| Formula | Symmetry | Method | Remark | Result |
|---|---|---|---|---|
| Ag3In2GaO6 | C2/m | DFT (PBEsol) | doubtful | directional harmonic mean hole mass ⟨1/mh*⟩⁻¹ 0.764 m₀ |
| scandium copper yttrium oxide (ScCu2YO4) | P-3m1 | v2-sregTM | doubtful | directional harmonic mean hole mass ⟨1/mh*⟩⁻¹ 4.831 m₀ |
| Cd3ZnTe3S | Pmm2 | r2SCAN meta-GGA | - | directional harmonic mean hole mass ⟨1/mh*⟩⁻¹ 0.501 m₀; highest zone-center phonon frequency of the computed cell 256.0 cm⁻¹; excess enthalpy over a mechanical mixture of Pmm2 Cd3ZnS4 and Pmm2 Cd3ZnTe4 38.33 meV atom⁻¹ |
| sodium aluminum tin oxide (NaAlSnO4) | I-4 | HSEsol | doubtful | directional harmonic mean hole mass ⟨1/mh*⟩⁻¹ 4.304 m₀ |
| Cu8SF6 | R-3 | r2SCAN meta-GGA | doubtful: the gap is so narrow that the bands may be inverted | directional harmonic mean hole mass ⟨1/mh*⟩⁻¹ 1.843 m₀ |
| AgAlCl3Br | P1 | r2SCAN meta-GGA | doubtful | directional harmonic mean hole mass ⟨1/mh*⟩⁻¹ 2.441 m₀ |
| potassium gallium bismuth oxide (K2GaBiO4) | P2/m | DFT-LDA | - | directional harmonic mean hole mass ⟨1/mh*⟩⁻¹ 0.964 m₀ |
| Cd4HgSSeTe3 | Cm | r2SCAN meta-GGA | - | directional harmonic mean hole mass ⟨1/mh*⟩⁻¹ 0.402 m₀; highest zone-center phonon frequency of the computed cell 255.6 cm⁻¹; excess enthalpy over a mechanical mixture of Cm Cd5SSeTe3 and Cm Hg5SSeTe3 -10.82 meV atom⁻¹ |